First-principles data

Crystal  Symmetry  Method  Theoretical density [g/cm^3]  ΔE vs. competing phases [meV/atom]  E_coh [eV per atom]  Density of states at the Fermi level [per eV per atom]
V3C  Cmcm  r²SCAN  6.38  29  5.81  0.46
HgNi2S3  P-3m1  r²SCAN  6.76  0  3.51  0.18